DFT results

formula & space group & method & result \\
\hline
CsPd5TlTe2 & P4/mmm & PBEsol & phonon-limited resistivity at 300 K along the best direction, with spin-orbit coupling 29.67 μΩ cm; ratio of the highest to the lowest resistivity by direction, with spin-orbit coupling 89.23; phonon-limited resistivity at 77 K by Ziman's formula, with spin-orbit coupling 8.98 μΩ cm; rise of the phonon-limited resistivity with temperature at 300 K, with spin-orbit coupling 0.346 % per K; Drude lifetime of the electrons at 300 K, with spin-orbit coupling 12.6 fs; plasma energy in PBEsol, with spin-orbit coupling 2.97 eV \\
AlB2-type ThAl2 & - & PBEsol & phonon-limited resistivity at 300 K along the best direction, with spin-orbit coupling 20.03 μΩ cm; ratio of the highest to the lowest resistivity by direction, with spin-orbit coupling 1.34; phonon-limited resistivity at 77 K by Ziman's formula, with spin-orbit coupling 3.39 μΩ cm; rise of the phonon-limited resistivity with temperature at 300 K, with spin-orbit coupling 0.375 % per K; Drude lifetime of the electrons at 300 K, with spin-orbit coupling 52.8 fs; plasma energy in PBEsol, with spin-orbit coupling 2.06 eV \\
Ra2IrH4 & I4/mmm & PBEsol & phonon-limited resistivity at 300 K along the best direction, with spin-orbit coupling 12.21 μΩ cm; ratio of the highest to the lowest resistivity by direction, with spin-orbit coupling 6.27; phonon-limited resistivity at 77 K by Ziman's formula, with spin-orbit coupling 3.43 μΩ cm; rise of the phonon-limited resistivity with temperature at 300 K, with spin-orbit coupling 0.383 % per K; Drude lifetime of the electrons at 300 K, with spin-orbit coupling 27.0 fs; plasma energy in PBEsol, with spin-orbit coupling 3.27 eV \\
MgIr2Al & Fm-3m, no. 225 & PBEsol & phonon-limited resistivity at 300 K along the best direction, with spin-orbit coupling 3.92 μΩ cm; ratio of the highest to the lowest resistivity by direction, with spin-orbit coupling 1; phonon-limited resistivity at 77 K by Ziman's formula, with spin-orbit coupling 0.64 μΩ cm; rise of the phonon-limited resistivity with temperature at 300 K, with spin-orbit coupling 0.37 % per K; Drude lifetime of the electrons at 300 K, with spin-orbit coupling 29.6 fs; plasma energy in PBEsol, with spin-orbit coupling 6.49 eV \\
Li2PtH2 & Immm, no. 71 & PBEsol & phonon-limited resistivity at 300 K along the best direction, with spin-orbit coupling 4.30 μΩ cm; ratio of the highest to the lowest resistivity by direction, with spin-orbit coupling 21.85; phonon-limited resistivity at 77 K by Ziman's formula, with spin-orbit coupling 1.04 μΩ cm; rise of the phonon-limited resistivity with temperature at 300 K, with spin-orbit coupling 0.455 % per K; Drude lifetime of the electrons at 300 K, with spin-orbit coupling 40.8 fs; plasma energy in PBEsol, with spin-orbit coupling 4.00 eV \\
ThGa2 & P6/mmm & PBEsol & phonon-limited resistivity at 300 K along the best direction, with spin-orbit coupling 18.34 μΩ cm; ratio of the highest to the lowest resistivity by direction, with spin-orbit coupling 1.69; phonon-limited resistivity at 77 K by Ziman's formula, with spin-orbit coupling 4.00 μΩ cm; rise of the phonon-limited resistivity with temperature at 300 K, with spin-orbit coupling 0.35 % per K; Drude lifetime of the electrons at 300 K, with spin-orbit coupling 39.1 fs; plasma energy in PBEsol, with spin-orbit coupling 2.43 eV \\
NbRe & Pm-3m, no. 221 & PBEsol & phonon-limited resistivity at 300 K along the best direction, with spin-orbit coupling 4.70 μΩ cm; ratio of the highest to the lowest resistivity by direction, with spin-orbit coupling 1; resistivity at 300 K of a square wire 8 nm wide, with spin-orbit coupling 21.8 μΩ cm \\
Lu2IrPd & Fm-3m, no. 225 & PBEsol & phonon-limited resistivity at 300 K along the best direction, with spin-orbit coupling 6.74 μΩ cm; ratio of the highest to the lowest resistivity by direction, with spin-orbit coupling 1; phonon-limited resistivity at 77 K by Ziman's formula, with spin-orbit coupling 1.38 μΩ cm; rise of the phonon-limited resistivity with temperature at 300 K, with spin-orbit coupling 0.345 % per K; Drude lifetime of the electrons at 300 K, with spin-orbit coupling 23.2 fs; plasma energy in PBEsol, with spin-orbit coupling 5.60 eV \\
MgPt & P4/mmm, no. 123 & PBEsol & phonon-limited resistivity at 300 K along the best direction, with spin-orbit coupling 2.56 μΩ cm; ratio of the highest to the lowest resistivity by direction, with spin-orbit coupling 1.31; phonon-limited resistivity at 77 K by Ziman's formula, with spin-orbit coupling 0.58 μΩ cm; rise of the phonon-limited resistivity with temperature at 300 K, with spin-orbit coupling 0.356 % per K; Drude lifetime of the electrons at 300 K, with spin-orbit coupling 35.1 fs; plasma energy in PBEsol, with spin-orbit coupling 6.77 eV \\